orthorhombic Rb$_3$Ba$_4$AgHf$_2$Zr$_2$Nb$_4$O$_{24}$ in Cmm2 (temperature: 300) was studied in Boltzmann equation in r2SCAN, where its average κ$_L$ (r2SCAN, 300 K) equals 3.21 W/mK, its lowest directional κ$_L$ at 300 K (r2SCAN, phonon BTE) equals 3.13 W/mK, its lattice thermal conductivity anisotropy ratio κ$_{max}$/κ$_{min}$ at 300 K (BTE, r2SCAN) equals 1.07 and its mean relative phonon linewidth at 300 K (r2SCAN) equals 3.3 %.
Within r2SCAN, CaFe2Co2 in I4/mmm is found to have a magnetic moment of 1.7 Bohr magnetons per atom.
trigonal SiSeS in P3$_2$21 was studied in r2SCAN, where its density equals 1.92 g/cm³, its decomposition energy (negative if stable) equals 32 meV atom⁻¹ and its cohesive energy of the solid equals 3.98 eV/atom. In experiments on SiSeS (phase not stated), the density is 2.67 g/cm³ (orthorhombic, shock-synthesised, X-ray density).
Within r2SCAN, harmonic, orthorhombic Ir$_2$OsTe$_6$ in Pnma (element: Te) is found to have a r2SCAN rms vibrational amplitude of Te per Cartesian direction at 298 K of 0.065 angstrom.
tetragonal Al$_2$CS in I-42d was studied in r2SCAN, where its LTC in the direction of easiest heat flow at 300 K from the phonon Boltzmann equation at the r2SCAN level equals 69.46 W/mK.
Within Boltzmann equation in r2SCAN, tetragonal ordered Sn$_{0.1}$Ge$_{0.4}$Si$_{0.5}$ in I-4 (temperature: 300) is found to have an average κ$_L$ (r2SCAN, 300 K) of 32.8 W/mK, a lowest directional κ$_L$ at 300 K (r2SCAN, phonon BTE) of 32.28 W/mK, a lattice thermal conductivity anisotropy ratio κ$_{max}$/κ$_{min}$ at 300 K (BTE, r2SCAN) of 1.03, an average phonon broadening relative to mode frequency at 300 K from the BTE with the r2SCAN functional of 0.38 % and a coherence fraction κ$_C$/(κ$_P$ + κ$_C$) at 300 K from r2SCAN BTE calculations of 0.28 %.
The (01-12) surface of rhombohedral Li$_2$Mg$_2$SiTe in R-3m was studied in r2SCAN, where its specific surface energy equals 0.5 J/m2.
Within r2SCAN, orthorhombic Hf$_2$BeSi in Amm2 is found to have an E$_f$ of -0.6 eV/atom.
tetragonal Sc$_2$PdAu$_3$ in P4mm was studied in r2SCAN, for the best-conducting or the mean polarisation (remark: above a zero of ε1 at 1.44 eV that is too damped to count), where its energy of the lowest-lying plasmon mode for the most conducting or the mean polarization equals 11.28 eV.
Within r2SCAN, orthorhombic LiSrAl$_2$ in Cmcm (spin-orbit: if heavy) is found to have a lowest principal value of ρ$_e$-ph at 300 K from r2SCAN with any correction for spin-orbit interaction of 27.58 μΩ cm, a resistivity anisotropy ρ$_{max}$/ρ$_{min}$ (r2SCAN, with any spin-orbit correction) of 1.25, a r2SCAN Ziman electron-phonon resistivity at 77 K, SOC-corrected where applicable of 5.22 μΩ cm, a phonon-limited TCR at 300 K of 0.366 % per K, a Drude momentum relaxation time of electrons at 300 K in r2SCAN, with any spin-orbit coupling correction included of 10.1 fs and an unscreened free-carrier plasma energy (r2SCAN meta-GGA, any SOC correction included) of 3.92 eV.
DyNiSi in Pnma was studied in r2SCAN, where its elastic shear modulus equals 66 GPa and its Young's modulus E equals 166 GPa.
orthorhombic ordered Sr$_{0.5}$Ca$_{0.5}$ZrO$_3$ in Pmc2$_1$ was studied in r2SCAN, at 300 K with vibrations, where its vibrationally corrected r²SCAN volume at 300 K equals 13.55 Å³ per atom.